compound; space group; functional; result
Pr1 Sb1 Te1; #129; r2SCAN+rVV10; "Pr 5d PDOS at EF (states/eV/Pr atom) 0.052; Sb 5s PDOS at EF (states/eV/Sb atom) 0.025; Sb 5p PDOS at EF (states/eV/Sb atom) 0.18; Te 5s PDOS at EF (states/eV/Te atom) 0.006; Te 5p PDOS at EF (states/eV/Te atom) 0.27"
Ru6 Y5 Zr1; #71; r2SCAN; "ωp 5.93 eV; rms electron group velocity at EF 6.98 ×10⁵ m/s; ρ0 × λ 10.2 ×10⁻¹⁶ Ω m²; lowest free-carrier plasma energy 5.59 eV; maximum plasma energy ħω_p 6.42 eV; product of bulk resistivity and mean free path (ρ0λ) along the optimal axis 8.75 ×10⁻¹⁶ Ω m²"
Ca1 F1 Ge1; #166; HSE06; "calculated Eg (direct) 2.04 eV; calculated band gap with SOC 1.75 eV"
Bi1 Pt3 Sn2; #63; r2SCAN; "R(450 nm) 57 %; R(550 nm) 65 %; R(633 nm) 66 %; R(650 nm) 66 %"